| Compound | Space group | System | Functional | Remark | Result |
|---|---|---|---|---|---|
| monoclinic HfO$_{2}$ | P2$_{1}$/c | Lu-on-Hf substitution (Lu$_{Hf}$), charge +1, spin 1, about C1 symmetry, nucleus: O with 2 Hf at 2.10 to 2.27 Å and 1 Lu at 2.25 Å, 2.82 Å from the atom with the most spin | HSE | a lower, rearranged state exists | principal ¹⁷O hyperfine value (smallest in size) 30.4 MHz; principal ¹⁷O hyperfine value (middle in size) 35.5 MHz; principal ¹⁷O hyperfine value (largest in size) -141 MHz; core-polarization part of the isotropic ¹⁷O hyperfine coupling 50.9 MHz |
| cubic In$_{2}$O$_{3}$ | - | N-Zn pair (N$_{O}$–Zn$_{In}$), charge +3, spin 1/2, on the In site with 6 O at a mean 2.19 Å, about C1 symmetry, nucleus: In with 6 O at 2.10 to 2.24 Å, 3.03 Å from the atom with the most spin | PBEsol on HSE06 geometries | - | quadrupole coupling eQVzz/h of ¹¹⁵In 156 MHz; net spin on the atom (in its Voronoi cell) 0.011 electrons |
| non-crystalline Ga-Zn oxide of metal composition Ga:Zn = 1:2 | - | O atom (bonded to 1 Ga and 3 Zn; 3.54 Å from the defect) at interstitial H (charge -1; as a hydroxyl; nearest metals Zn at 2.3 Å, Zn at 2.4 Å, Zn at 2.6 Å, Zn at 2.7 Å and Ga at 3.0 Å) | HSE06 on r²SCAN geometries | such values missed their lab check; a learned potential made the glass; metals trap two of the electrons, and in HSE06 such forms are almost never as stable as charge +1; includes a lasting rearrangement of the glass; the sign means little, as η is near 1 | quadrupole coupling C_Q of ¹⁷O -2.51 MHz |
| reaction Ru(Me-amd)2(CO)2* → Ru(Me-amd)2(CO)* + CO* on Ru(0001) precovered with 13.2 Al per nm² | - | 1.59 nm² cell, Me-amd: N,N'-dimethylacetamidinate | harmonic transition-state theory on rev-vdW-DF2 | this method missed its lab check on clean surfaces' barriers; the surface itself rearranges; the search may have missed a lower arrangement of the layer; may be too fast, as any rise to the separated fragments isn't counted | log10 of the forward rate constant in s⁻¹ (200 °C) -5.8; log10 of the forward rate constant in s⁻¹ (300 °C) -3.2; log10 of the forward rate constant in s⁻¹ (400 °C) -1.3; log10 of the reaction probability per collision from the gas (300 °C) -9.5 |
| ZnO | - | Cu-Li pair (Cu$_{Zn}$–Li$_{i}$), charge +1, spin 1/2, about C1 symmetry, nucleus: Cu with 4 O at 1.87 to 2.29 Å and 1 Li at 2.41 Å, part of the defect and with the most spin | PBEsol on HSE06 geometries | - | net spin on the atom (in its Voronoi cell) 0.539 electrons |
| Si | - | Pt-S pair (Pt$_{Si}$–S$_{Si}$), minimum-energy configuration at every charge state | HSE | - | transition level above the valence band top at a hydrostatic volume change of -1.5% (+2/+1) 0.288 eV; transition level above the valence band top at a hydrostatic volume change of +1.5% (+2/+1) 0.300 eV; transition level above the valence band top at -2% biaxial strain in the (001) plane in the most favourable orientation (+2/+1) 0.107 eV; transition level above the valence band top at +2% biaxial strain in the (001) plane in the most favourable orientation (+2/+1) 0.047 eV; transition level above the valence band top at -1% strain under uniaxial stress along [110] in the most favourable orientation (+2/+1) 0.187 eV; transition level above the valence band top at +1% strain under uniaxial stress along [110] in the most favourable orientation (+2/+1) 0.273 eV |
| SiH$_{3}$Cl adsorbed on I-precovered (6.5 nm⁻²) Si-terminated TaSi$_{2}$(10$\bar{1}$2) | - | slab cell with a surface area of 1.53 nm² | optB88-vdW//rev-vdW-DF2 | a rough estimate, and no saddle; the path's top lies elsewhere | energy to press the molecule through the layer, relative to the gas 1.44 eV |
| alpha-quartz GeO2 | P3121 | Hf on Ge's site next to a vacancy of O, charge +1, spin 1/2, about C1 symmetry, nucleus: Ge with 3 O at 1.77 to 1.78 Å, with the most spin | HSE | this charge is never the stable one; the isotropic part lacks core polarization | isotropic ⁷³Ge hyperfine coupling a -650 MHz; axial ⁷³Ge hyperfine coupling b (A∥ = a + 2b) -22.2 MHz |